compound, space group, case, functional, remark, result
InGaZnO₄, "P2/m, no. 10", "antimony at the gallium position (Sb_{Ga}), with its cations ordered, net spin 0 μB at charge +2 and 1 μB at charge +1", HISS, "one charge is never the lowest (negative U); such barriers missed their lab check, and real ones can be far lower", "classical activation energy for hole capture at charge +1, from the CC diagram 0.58 eV"
aqueous cleavage of the Si-Si bond of SiH2(OH)-SiH2PH2 (a cluster model of phosphorus-doped silicon) by OH⁻, -, "3 further explicit waters, etchant at 1 mol/L, associative path", ωB97M-V/SMD//B3LYP-D4, this method missed its lab check, "E_el(reactant complex) − E_el(separated reactants) -77.9 kJ mol⁻¹; electronic energy of the first saddle point (Si–O bond making with 2 H transfers) relative to the separated-reactant asymptote -36.9 kJ mol⁻¹; electronic energy of intermediate 1 (adduct) referenced to the infinitely separated reactants -61.4 kJ mol⁻¹; electronic energy at the second saddle point (breaking Si···Si bond) with the separated reactants taken as zero -59.4 kJ mol⁻¹; electronic energy ΔE of intermediate 2 (after bond scission, with a new group bound to the centre) referenced to the free reactants -89.8 kJ mol⁻¹; E_elec(TS3, H transfer) − ΣE_elec(isolated reactants) -64.6 kJ mol⁻¹"
gas-phase dissociative ionization e⁻ + Mg(NEt2)(OH) → Mg(OH)⁺ + NEt2 + 2 e⁻, -, -, ωB97M-V//ωB97X-D3(BJ), not checked against measurements, thermochemical reaction threshold ΔE(0 K) 10.37 eV
non-crystalline SiO₂ with 4.1 surface OH groups per square nanometer, -, "(cyclopentadienyl)tris(dimethylamido)hafnium adsorbed on a full inhibitor layer of butanoic acid (bound by nPrCOOH + OH* → C4H7O2* + H2O; 3.4 per nm²), 1.45 nm² cell", ωB97M-V//r²SCAN+rVV10, not checked against measurements; one patch of a glass that a learned potential made; the slab has a lower form, non-dissociative adsorption energy (negative if bound) -0.97 eV
"Si0.5Ge0.5(100), with OH on each dimer's Si and H on its Ge, on alternate sides of the row", -, "reaction Ge-H* + aniline → Ge-NHPh* + H2, 1.22 nm² cell", ωB97M-V//r²SCAN+rVV10, not checked against measurements; one random arrangement of the alloy, "reaction energy to the adsorbed products, relative to the separated reactants -0.37 eV; overall energy change of reaction from isolated reactants to isolated products -0.26 eV; energy cost of desorbing the volatile by-product 0.12 eV"
Li2IrIn, F-43m, -, PBEsol + Boltzmann transport with electron-phonon scattering, the same calculation in r2SCAN missed its lab check on Hall coefficients for a constant mean free path, ordinary low-field Hall coefficient R_H at 295 K (negative for electrons) 1.13 ×10⁻¹⁰ m³/C; phonon-limited μ_H(295 K) 15 cm2/V·s
"(2×1)-reconstructed Si(100) surface with one Si–OH and one Si–H per dimer, all Si–OH on the same side of the row", -, "intact adsorbed BH3, coverage 0.85 per nm²", r²SCAN on r²SCAN+rVV10 geometries, -, vacuum level with the adsorbate relative to that of the adsorbate-free surface 0.55 eV
amorphous In-Ga-Zn oxide (In:Ga:Zn = 2:1:1), -, "O atom (of a hydroxyl; neighbours In at 2.22 Å (which has 5 O), In at 2.30 Å (6 O), In at 2.45 Å (6 O); H at 0.986 Å; 0.99 Å from the defect) at interstitial H (charge +1; as a hydroxyl; nearest metals In at 2.6 Å, Ga at 2.6 Å, In at 2.6 Å, Ga at 2.6 Å and In at 2.9 Å)", r²SCAN with half a core hole, such values missed their lab check; a learned potential made the glass; includes a lasting rearrangement of the glass, "change in oxygen K-edge X-ray absorption onset energy from that of the same atom without the defect 1.64 eV; ΔE_centroid (O K-edge XAS, relative to the same atom without the defect) 1.08 eV"
otherwise chlorine-covered germanium (001)-(2×1) surface, -, "reaction GeH4(g) → GeH3* + H* (dissociative adsorption) at the two atoms of one dimer (bare Ge and bare Ge), 2.56 nm² cell", r²SCAN+rVV10, this method missed its lab check on barriers; other bonds change too; the product isn't quite the equation's, activation energy of the reverse reaction 0.56 eV
gaseous FeF2(CO), -, name: carbonyldifluoroiron, ωB97M-V//ωB97X-D3(BJ), not checked against measurements; spin-contaminated, vertical EA 0.70 eV; electron affinity E(optimized neutral) − E(optimized anion) 1.49 eV; vertical electron detachment energy of the anion 2.47 eV
V2IrB2, Pnnm, "r2SCAN structure, axes c < a < b", hybrid DFT (HSE06), -, "specific Sharvin conductance, (001) plane 0.621 ×10¹⁵ S/m²; specific Sharvin conductance, (100) plane 0.441 ×10¹⁵ S/m²; specific Sharvin conductance, (010) plane 0.504 ×10¹⁵ S/m²; specific Sharvin conductance, (110) plane 0.457 ×10¹⁵ S/m²; specific Sharvin conductance, (101) plane 0.594 ×10¹⁵ S/m²; specific Sharvin conductance, (011) plane 0.617 ×10¹⁵ S/m²"
a free-standing (010) film of 6 cation layers cut from antipolar orthorhombic (Pbca) Hf0.5Zr0.5O2, -, "indexed on a 10.0 × 5.2 × 5.1 Å cell, Hf and Zr in alternate planes, at +3% biaxial strain, bare", r²SCAN+rVV10, the same calculation in HSE06 missed its lab check; it may have no barrier to the lower form; only metastable; the k-mesh can miss a band edge, "IP (bulk VBM, higher-vacuum-level side) 8.65 eV; E_vac − E_VBM(bulk) on the side with the lower vacuum level 8.24 eV"
otherwise H-terminated 4H-SiC(000-1) with bilayer steps, -, "reaction C2H4(g) → C2H4* (addition to dangling bonds; one C atom bonds to each site) at two neighbouring atoms of a step's edge (bare Si and bare Si), 2.62 nm² cell", r²SCAN+rVV10, -, product C–Si distance for the shorter of the two bonds formed in the reaction 1.93 angstrom; longer of the two new C-Si bond distances in the product 1.93 angstrom
delta-Ni₅Ga₃, -, with the a axis shorter than b, LAK, not checked against measurements, "specific Sharvin conductance, (001) plane 0.582 ×10¹⁵ S/m²; specific Sharvin conductance, (100) plane 0.643 ×10¹⁵ S/m²; specific Sharvin conductance, (010) plane 0.466 ×10¹⁵ S/m²; specific Sharvin conductance, (110) plane 0.561 ×10¹⁵ S/m²; specific Sharvin conductance, (101) plane 0.587 ×10¹⁵ S/m²; specific Sharvin conductance, (011) plane 0.570 ×10¹⁵ S/m²"
α-quartz GeO₂, -, "hydrogen interstitial migration, path: the lowest for long-range travel, charge +1", DFT (r2SCAN), a rival form or path lies close; not checked against measurements, "lowest principal value of the migration dipole tensor, P_saddle − ⟨P_ground⟩ with the ground state averaged over its orientations (positive when it dilates the lattice) -3.5 eV; middle principal value of the elastic dipole difference between the transition state and the orientational average of the ground state, positive for expansion -0.5 eV; highest principal value of the activation elastic dipole tensor (saddle point minus orientation-averaged ground state, positive for expansion) 1.4 eV"
one adsorbed Mo atom on an Cu(110) substrate, -, -, r²SCAN+rVV10, "the adatom is metastable, as it's lower once it enters or rearranges the surface; functionals disagree on its spin", energy change for site exchange with a surface atom -0.372 eV
Pca2_1 HfO₂:Zr (25% of cation sites) with the dopants placed in successive adjacent cation planes perpendicular to the polar phase's c axis, -, "stress-free, Hf24Zr8O64 cell, uniform polarization reversal with the polar and spacer layers swapping roles", DFT (r2SCAN), not checked against measurements, E_reversed − E_initial (dopants fixed in place) 0.0 meV per formula unit; half of the polarisation reversal 2P_s along the c-axis 52.0 μC/cm2
gas-phase dissociative electron attachment e⁻ + GeCl3(NHMe) → GeCl2(NHMe)⁻ + Cl, -, -, PBE0-D3(BJ)//ωB97X-D3(BJ), not checked against measurements, thermochemical reaction threshold ΔE(0 K) 0.82 eV
formation of [GeF₄(OH)₂]²⁻(aq) and H⁺(aq) from [GeF₄(OH)(H₂O)]⁻(aq), -, -, ωB97M-V/C-PCM//B3LYP-D4 with no outer waters and a literature proton hydration energy, the same calculation in ωB97M-V/SMD missed its lab check, acid dissociation constant (pKa) at 25 °C 7.6
2H-AlN, -, "carbon at the nitrogen position (C_{N}), net spin 1 μB at charge 0 and 0 μB at charge -1", HISS, this level is far from its measurements, ΔQ (0/-1) 1.12 amu^½ Å; peak atomic displacement for the 0/-1 charge-state pair 0.11 angstrom
bare bixbyite Y2O3(111), -, "reaction Y(acac)2* + Hacac(g) → Y(acac)3* + H* (on O) at a top Y atom (originally bonded to 5 O), 1.94 nm² cell", ωB97M-V//r²SCAN+rVV10, not checked against measurements; a state may be metastable, reaction energy ΔE for taking up the ligand -2.29 eV
bare ruthenium(0001), -, "reaction [C4H7O2]* + Ru(EtCp)2 → EtCp* + [C4H7O2]Ru(EtCp)* (Ru(EtCp)2 = bis(ethylcyclopentadienyl)ruthenium) at a full inhibitor layer of butanoic acid (bound by nPrCOOH → C4H7O2* + ½ H2; 6.3 per nm²), less one molecule per cell,, 1.57 nm² cell, gas at 10 Pa", transition-state theory on rev-vdW-DF2//r²SCAN+rVV10, "not checked against measurements; from a constrained structure, not a true saddle; the final products' energy is unknown; with estimated vibrations", "common logarithm of the net per-site reaction rate in s⁻¹ at 150 °C, competition from other reactions ignored -87.1; common logarithm of the net per-site reaction rate in s⁻¹ at 250 °C, competition from other reactions ignored -70.8; common logarithm of the net per-site reaction rate in s⁻¹ at 350 °C, competition from other reactions ignored -59.6"
an extra Ir atom in hydrogenated amorphous silicon nitride (SiN:H) with 20% H, -, mean over cells' lowest sites, r²SCAN+rVV10 on r²SCAN geometries, not checked against measurements; the glass is a bond-switching model, (+/-) CTL above the VBM 1.64 eV
LaRh₂Ge₂, "I4/mmm, no. 139", r2SCAN structure, r²SCAN + Boltzmann transport with a constant relaxation time, this method missed its lab check on Hall coefficients for a constant mean free path; a component's sign depends on the scattering that is assumed; so anisotropic that a polycrystal's value can lie far from the mean, low-field Hall coefficient R_0 for H ∥ a at T = 295 K 4.89 ×10⁻¹⁰ m³/C; ordinary part of the weak-field Hall coefficient at 295 K for H//c (R_H < 0 if electron-like) 2.59 ×10⁻¹⁰ m³/C; directionally averaged low-field Hall coefficient R_0 at T = 295 K 4.12 ×10⁻¹⁰ m³/C